Task: estimate the r2SCAN+rVV10 result for monoclinic HfNiSi₄ (space group C2/m, No. 12).
Answer: calculated VBM–CBM gap 0.00 eV

Q: What does r²SCAN give for orthorhombic Y₆Zn₃AlGa₂ (space group Immm, No. 71)?
A: The density is 5.442 g/cm3, the average distance from each atom to its closest neighbor is 3.072 Å, the lattice constant a is 5.041 Å, the lattice parameter b is 7.157 Å, the lattice parameter c is 15.15 Å and the average distance d_avg from Al to the 8 nearest atoms is 3.112 Å.

Q: What does r²SCAN give for hexagonal NbTiSi (space group P6̄2m, No. 189) (remark: doubtful)?
A: The ab-plane electron-phonon resistivity at 300 K is 93.66 micro-ohm cm, the c-axis electron-phonon resistivity at 300 K is 127.3 micro-ohm cm, the e-ph coupling constant is 0.388 and the electron mean free path λ (300 K) is 2.815 nm.

Q: What does r2SCAN+SOC give for trigonal SrCaPd₂Ga₂ (space group P3̄m1, No. 164)?
A: The N(E) within ~0.2 eV of E_F is 0.586 states/eV per atom.